Crystal & Space group & Case & Theory & Remark & Result \\
\hline
Mo6Co7 & R-3m & at 4.5 GPa & PBEsol+DMFT & - & max. long-lived d moment (PM state) 0.461 μB; largest instantaneous d-shell magnetic moment 1.777 μB; QP mass enhancement 1.378 \\
ordered Mg$_{0.25}$Hg$_{0.25}$Zn$_{0.5}$Te$_{0.25}$Se$_{0.75}$ & No. 8 & +1.5% (001) biaxial strain & r2SCAN & - & electron band mass 0.12 m₀ \\
CaLaAuSSe$_{2}$ & No. 63 & at a pressure of 4 GPa & HSE06 & - & calculated minimum direct band gap 1.968 eV \\
ordered ZnSn$_{0.5}$Si$_{0.5}$As$_{2}$ & No. 40 & - & SevenNet-0 (machine-learned potential) & - & E$_{form}$ -0.16 eV per atom \\
Hf$_{5}$Hg$_{4}$Al & No. 123 & - & r2SCAN+SOC & - & density of states within about 0.2 eV of the Fermi energy 0.782 states/eV per atom \\
Ag$_{2}$VPO$_{6}$ & No. 12 & - & MS0 & doubtful: it includes the strain energy of another functional's geometry & E$_{form}$ -1.73 eV per atom \\
Ti3GaC & Pm-3m & +3% biaxial strain in the (001) plane & PBEsol & - & density of states within about 0.2 eV of the Fermi energy 0.699 states/eV per atom; elastic strain energy 29.04 meV/atom; average in-plane stress (tensile positive) 10.35 GPa \\
InAlO$_{3}$ & No. 161 & - & QSGW & - & calculated minimum direct band gap 5.462 eV \\
Ga$_{5}$Al$_{2}$Sb$_{7}$ & No. 119 & - & PET-MAD-S 1.6+D3(BJ) (machine-learned potential) & - & C44 37.15 GPa; isotropic Poisson ratio (VRH) 0.270; H$_{V}$ (empirical estimate) 4.245 GPa; longitudinal sound velocity v$_{l}$ (polycrystalline) 4.143 km s⁻¹; shear sound speed (polycrystalline) 2.324 km s⁻¹; Debye temperature Θ$_{D}$ from the average sound velocity 251.8 K \\
Ti$_{3}$HfO & No. 221 & - & PBEsol & - & compression modulus 156 GPa \\
Pt2Sn3 & P21/m & +1.5% biaxial strain in the (010) plane & BEEF-vdW & - & density of states within about 0.2 eV of the Fermi energy 0.397 states/eV per atom; average in-plane stress (tensile positive) 1.124 GPa \\
ordered Cd$_{0.6}$Zn$_{0.4}$Se$_{0.6}$Te$_{0.4}$ & No. 8 & - & PET-OMat-S (machine-learned potential) & - & E$_{form}$ -0.56 eV per atom \\
SnSO$_{3}$ & No. 11 & - & LDA & - & E$_{form}$ -1.60 eV per atom \\
CaMnPH & No. 186 & at the lattice parameters of CaZnPH & MS-B86bl & - & density of states within about 0.2 eV of the Fermi energy 0.312 states/eV per atom; spin polarisation of the electronic states near the Fermi level -58.59 %; maximum local spin moment 4.181 μB \\
MnH2 (manganese dihydride) & I4/mmm & pressure: 15 GPa & LDA & not the ground state & volume per atom 4.8 Å3/atom \\
ordered Hg$_{0.5}$Mg$_{0.5}$S$_{0.75}$Te$_{0.25}$ & No. 8 & - & SevenNet-l3i5 (machine-learned potential) & - & compression modulus 44 GPa \\
LiAg$_{2}$NbSe$_{4}$ & No. 111 & - & PET-OMat-S (machine-learned potential) & - & volume per atom 30.5 Å3/atom \\
Cu$_{3}$Te$_{6}$BrCl$_{2}$ & No. 1 & - & HSE06 & - & E$_{form}$ -0.22 eV per atom \\
Mn$_{3}$Sn & No. 225 & - & PBEsol+DMFT & not the ground state & max. long-lived d moment (PM state) 3.677 μB; largest instantaneous d-shell magnetic moment 3.803 μB \\
ZnGaAlSe$_{3}$Te & No. 1 & - & N12 & - & direction-averaged hole mass m$_{h}$ (harmonic mean) 0.331 m₀ \\
Co3Cu & P63/mmc & - & AM05 & - & density of states within about 0.2 eV of the Fermi energy 0.969 states/eV per atom; spin polarisation of the electronic states near the Fermi level -67.61 %; maximum local spin moment 1.731 μB \\
NiPtCu$_{6}$ & No. 129 & - & PBEsol & - & volume per atom 11.7 Å3/atom \\
CaRuPb$_{2}$O$_{6}$ & No. 146 & R3 chemical order, 43% hetero-pairs & MACE-MPA-0 (machine-learned potential) & - & E$_{form}$ -1.55 eV per atom \\
Ni$_{5}$CoPd$_{3}$Pt & No. 25 & - & r2SCAN & - & E$_{form}$ 0.00 eV per atom \\